palmierite-type Ba<sub>3</sub>Nb<sub>2</sub>O<sub>8</sub>; PBEsol; bulk modulus: 74 GPa
MgAl<sub>4</sub>B<sub>2</sub>O<sub>10</sub> [P2<sub>1</sub>/c, #14]; r2SCAN; bulk modulus: 228 GPa
hafnium niobium gallium germanide Hf<sub>3</sub>NbGaGe<sub>7</sub> [Imm2, #44]; r2SCAN; bulk modulus: 127 GPa
Sc2W5B7 [Cmcm]; r2SCAN; bulk modulus: 290 GPa
Ta-Co compound TaCo [Pnma, #62]; r2SCAN; bulk modulus: 210 GPa
Yb<sub>6</sub>Ga<sub>2</sub>As<sub>2</sub>Se<sub>5</sub> [R-3m, #166]; r2SCAN+rVV10; bulk modulus: 61 GPa
potassium thorium oxide KTh<sub>2</sub>O<sub>2</sub> [I4/mmm, #139]; r2SCAN; bulk modulus: 23 GPa
Pb(SO<sub>4</sub>)F<sub>2</sub> [P2<sub>1</sub>/c, #14]; r2SCAN+rVV10; bulk modulus: 43 GPa